Calculated properties

When rhombohedral MnFe₃Ge₄ (R3, rhombohedral) is calculated with PET-OMat-S (machine-learned potential), the lowest optical phonon at the zone centre (negative if imaginary) is 116.0 cm⁻¹. We ran rVV10 on BaCaRuAlO6 (F-43m) (remark: not the ground state) and found that its calculated band gap is 0.0 eV. We ran v2-sregTM on CaLaSe2 (P4/mmm) (+1.5% biaxial strain in the (001) plane, other dimensions held) and found that its density of states within about 0.2 eV of the Fermi level is 0.371 states/eV per atom and its mean Fermi velocity is 6.654 10⁵ m/s. When cubic ZrRu₂Sn (Fm3̄m, cubic) is calculated with MS-B86bl (remark: doubtful: so small a gap may close between the k-points), the calculated band gap is 0.1 eV. When tetragonal GeCl₄ (I4̄2m, tetragonal) (under 6 GPa) is calculated with HSE06+D3 (remark: doubtful), the hole mass (harmonic mean over directions) is 0.991 m_e. When orthorhombic Nb₃Zr₂W₃ (Immm, orthorhombic) (applied [100]–[001] shear of +1.2%) is calculated with CHGNet 0.3.0 (machine-learned potential), the energy relative to the unstrained cell is 0.352 meV/atom and the shear stress is 0.503 GPa. We ran vdW-DF2 on rhombohedral Hf₂BiN (R3m, rhombohedral) and found that its density of states within about 0.2 eV of the Fermi level is 0.522 states/eV per atom and its mean Fermi velocity is 4.507 10⁵ m/s. We ran DFT (PBEsol) on cubic Na₃CaYSe₄ (P4̄3m, cubic) and found that its bulk modulus is 36 GPa.